Computed values

- Hf2Zn (space group I4/mmm): r2SCAN heat of formation -0.21 eV/atom
- Lu2FeAl3 (space group R-3m, no. 166): r2SCAN heat of formation -0.43 eV/atom
- AgTiF6 (space group P-1, no. 2): r2SCAN heat of formation -2.77 eV/atom
- Hf2Co (space group I4/mcm, no. 140): r2SCAN heat of formation -0.21 eV/atom
- Rb2PO3F (space group Pnma, no. 62): r2SCAN heat of formation -2.60 eV/atom
- Li4AgF5 (space group C2/m, no. 12): r2SCAN heat of formation -2.72 eV/atom
- Na2B2Se7 (space group C2/c, no. 15): r2SCAN heat of formation -0.51 eV/atom
- Heusler Co2FeSn: r2SCAN heat of formation -0.05 eV/atom